Computed values

Compound, Space group, Functional, Result
ScZrPTe, R3m, r²SCAN, cell volume per atom 21.7 Å³ per atom
C14H14CdN6O3S2, C2/c, r2SCAN+rVV10, elastic constant C11 39.5 GPa; elastic constant C12 20.2 GPa; elastic constant C13 19.4 GPa; elastic constant C22 32.9 GPa; elastic constant C23 13.5 GPa; elastic constant C33 21.1 GPa
Ca2LaAu6, P6/mmm, r²SCAN, mean Ca Bader volume 14.0 Å^3; mean La Bader volume 21.1 Å^3; mean Au Bader volume 26.8 Å^3
Ba2Ge2Te5, Pna21, r2SCAN+rVV10, band center ε_5s − E_VBM of occupied Te states -10.43 eV; number of electrons in occupied 5p states per Te atom 4.7; band center ε_5p − E_VBM of occupied Te states -1.87 eV
LaAg6F12, R-3, r²SCAN, electron effective mass in the ab plane 3.4 m_e; electron effective mass along [001] 18 m_e
Ba2ZnCl6, P2_1/c, r2SCAN+rVV10, cell volume per atom 27.0 Å³ per atom
La3NiIn5, P-62m, r²SCAN, ε′(633 nm) 0.97; imaginary part of the dielectric function at 633 nm 26
Ni4IrGa5, P4/mmm, r²SCAN, orbital-resolved DOS at EF for Ni 3d (eV⁻¹ per Ni atom) 0.50; orbital-resolved DOS at EF for Ir 5d (eV⁻¹ per Ir atom) 0.33; orbital-resolved DOS at EF for Ga 4s (eV⁻¹ per Ga atom) 0.045; orbital-resolved DOS at EF for Ga 4p (eV⁻¹ per Ga atom) 0.21
Sc7IrBr12, R-3, r2SCAN+rVV10, number of electrons in occupied 3d states per Sc atom 1.7; band center ε_3d − E_VBM of occupied Sc states -2.96 eV; number of electrons in occupied 5d states per Ir atom 7.8; band center ε_5d − E_VBM of occupied Ir states -3.14 eV; number of electrons in occupied 4p states per Br atom 5.4; band center ε_4p − E_VBM of occupied Br states -5.11 eV
AgGa8Al5, I-4, r²SCAN, ΔHf 0.12 eV/atom
AuCrO4, P2_1/m, r2SCAN+U, largest sphere-integrated spin magnetic moment 0.13 Bohr magnetons
Cs2Mg2BiSb, P4mm, r2SCAN+rVV10, ab-plane hole mass 0.40 m_e; c-axis hole effective mass 3.0 m_e